{"formula": "Ta5NbMo6", "sg": "Immm", "case": "-4.5% biaxial strain in the (100) plane", "xc": "PBEsol", "volume [Å³ per atom]": 15.6}
{"formula": "Au2GaSn2", "sg": "Cmc21", "xc": "r²SCAN", "density of states within about 0.2 eV of the Fermi level [states/eV per atom]": 0.246, "shear modulus (Hill average) [GPa]": 22.51, "Young's modulus (Hill average) [GPa]": 61.10, "Poisson's ratio (Hill average)": 0.357, "longitudinal speed of sound in a polycrystal [km/s]": 3.238, "transverse speed of sound in a polycrystal [km/s]": 1.526}
{"formula": "CoPdCu4Zn6", "sg": "I4/mmm", "xc": "AM05", "remark": "doubtful: it includes the strain energy of another functional's geometry", "formation energy [eV per atom]": -0.15}
{"formula": "MoFe₃", "sg": "P6₃/mmc", "xc": "PBEsol", "density [g/cm³]": 9.780, "mean distance to the nearest neighbour [Å]": 2.458, "lattice constant a [Å]": 5.053, "lattice constant c [Å]": 4.047, "mean distance from the Fe site to its 12 nearest neighbours [Å]": 2.506}
{"formula": "ZnSiO₃", "sg": "Ibam", "case": "[001] axis strained uniaxially by +1%", "xc": "r²SCAN", "calculated band gap [eV]": 4.00}
{"formula": "Rb3O4F", "sg": "I4/mmm", "xc": "TPSS", "density of states within about 0.2 eV of the Fermi level [states/eV per atom]": 1.446}
{"formula": "C₂₄H₂₈N₂O₄", "sg": "C2/c", "case": "at a pressure of 1 GPa", "xc": "r2SCAN+D3(BJ)", "electron effective mass [electron masses]": 1.56}
{"formula": "IrFe₈", "sg": "I4/mmm", "xc": "r²SCAN", "remark": "doubtful: it relaxed to a cell whose proportions differ from the given one's by over 8%", "density of states within about 0.2 eV of the Fermi level [states/eV per atom]": 0.680, "spin polarisation near the Fermi level [%]": -55.35, "largest spin moment on one atom [μB]": 2.944}
{"formula": "K₄Te₃Se", "sg": "Pm", "xc": "r²SCAN", "volume [Å³ per atom]": 34.6}
{"formula": "NbCo₂Al", "sg": "Fm-3m", "case": "constrained to the NbIr₂Al lattice", "xc": "r²SCAN", "calculated band gap [eV]": 0.00}
{"formula": "Hf₄IrZn₃", "sg": "Pmmm", "xc": "r²SCAN", "lowest optical phonon at the zone centre (negative if imaginary) [cm⁻¹]": 44.63}
{"formula": "B7N4P3", "sg": "I-4m2", "case": "+2% uniaxial strain along [100]", "xc": "PBEsol", "volume [Å³ per atom]": 8.2}
{"formula": "RuAg₂CuO₄", "sg": "P2/m", "xc": "MACE-MPA-0 (machine-learned potential)", "bulk modulus [GPa]": 100}
{"formula": "Sr₂AgAuO₄", "sg": "C2/m", "xc": "PBEsol", "formation energy [eV per atom]": -1.59}
{"formula": "Pd₄CoIr₇", "sg": "C2", "xc": "r²SCAN", "calculated band gap [eV]": 0.00}
{"formula": "NbWTi4Si2C8", "sg": "Pm", "xc": "r2SCAN+rVV10", "density of states within about 0.4 eV of the Fermi level [states/eV per atom]": 0.295}